Ce1 Pt2 Si2 [No. 129], (111) face / r2SCAN / work function 4.07 eV
Mo2 Ta1 Ti2 [No. 166], (01-15) face / r2SCAN / work function 4.56 eV
Al4 Co1 Gd2 Ge2 [No. 139], (001) face / r2SCAN / work function 2.52 eV
Cu3 Ni1 [No. 221], (111) face, nonmagnetic calculation / r2SCAN / work function 4.89 eV
CsCl-type osmium monosilicide, (110) face / LDA / work function 5.30 eV
Cd2 La1 Pd1 [No. 63], (113) face / r2SCAN / work function 3.67 eV
Nb5 Sn1 [No. 164], (01-12) face / r2SCAN / work function 4.39 eV
Al1 C4 Sc3 [No. 71], (100) face / PBEsol / work function 3.72 eV
Sn4 Ti5 [No. 193], (11-22) face / r2SCAN / work function 4.24 eV
Tc2 Ti1 V1 [No. 225], (221) face / r2SCAN / work function 4.01 eV
Ba3FeNb2O9 [P-3m1], (001) surface / r2SCAN / work function 2.27 eV
BaCuTe2 [P4/nmm], (110) surface / r2SCAN / work function 4.78 eV
Zr4CN [I41md], (100) surface / r2SCAN / work function 3.30 eV
N1 O1 Zr3 [No. 148], (0001) face / r2SCAN / work function 4.15 eV
Co2B (dicobalt boride) [No. 140], (112) face / r2SCAN / work function 4.46 eV
Ni5SiB [P4/mmm], (112) surface / r2SCAN / work function 4.94 eV
L12 TaRh3, (111) face / PBEsol / work function 5.04 eV
HfN (hafnium nitride) [No. 194], (10-11) face / r2SCAN / work function 3.15 eV [experiment: HfN (Fm-3m): work function = 3.7 eV]
Al1 Co2 Lu2 [No. 71], (114) face / r2SCAN / work function 3.46 eV
Ho5 In4 Zn1 [No. 123], (105) face / r2SCAN / work function 3.81 eV
N5 Sc3 Zr2 [No. 12], (010) face / r2SCAN / work function 2.04 eV
K4Au8Ga [C2/m], (101) surface / r2SCAN / work function 3.27 eV
Ba1 Pt1 [No. 194], (11-24) face / r2SCAN / work function 2.43 eV
In6 Ni3 Pb1 [No. 59], (011) face, nonmagnetic calculation / r2SCAN / work function 4.07 eV